First-principles data

## Ru(0001) surface with a 1/4 ML p(2×2) oxygen adlayer in hcp hollow sites, surface Ru atom (bonded to H and 9 Ru; 1.2 Å below the adsorbate-free surface's top heavy atom) beside intact adsorbed Pt(MeCp)Me3, adsorbed at a surface density of 0.99 × 10¹⁴ per cm²
PBEsol ΔSCF on r2SCAN+rVV10 geometries results
remark: its lab check passed, but had no case like this; partly dissociated, with a bond stretched by over 18%
Ru 3d5/2 BE (vs. E$_F$, one-point calibration to experiment): 279.66 eV
ΔE$_B$(Ru 3d5/2) relative to the substrate line: -0.34 eV